m-ZrO2 (-111) slab in vacuum (P21/c, 6 cation layers), no surface passivation, La incorporated on Zr sites of the uppermost cation layer, 2 per 44 Å² cell along with 1 oxygen vacancy
functional: r2SCAN on r2SCAN+rVV10 geometries
remark: the same calculation in r2SCAN+rVV10 missed its lab check
La segregation energy with respect to the middle of the slab (negative values favour segregation): -1.409 eV per La

freestanding HfO2 membrane with (101) faces and 6 cation layers, derived from the tetragonal P42/nmc polymorph, indexed on a 3.6 × 3.6 × 5.2 Å cell, 1×2 cell, bare, doped with 2 La for Hf and 1 O vacancy per 89 Å² cell, dopants in the outermost cation layer
functional: one-shot HSE06 on r2SCAN+rVV10 orbitals and geometries
remark: the same calculation in r2SCAN+rVV10 missed its lab check; the doped film is only metastable; the doped film is only metastable with the dopants in the middle
La segregation energy with respect to the middle of the slab (negative values favour segregation): -1.787 eV per La

freestanding Hf0.5Zr0.5O2 membrane with (101) faces and 6 cation layers, derived from the tetragonal P42/nmc polymorph, indexed on a 3.6 × 3.6 × 5.2 Å cell, Hf and Zr in alternate planes, bare, doped with 2 La for Hf and 1 O vacancy per 45 Å² cell, dopants in the second cation layer
functional: PBEsol on r2SCAN+rVV10 geometries
remark: the same calculation in r2SCAN+rVV10 missed its lab check; the doped film is only metastable; includes the doped film's leaving its phase with the dopants in the middle
La segregation energy with respect to the middle of the slab (negative values favour segregation): -0.052 eV per La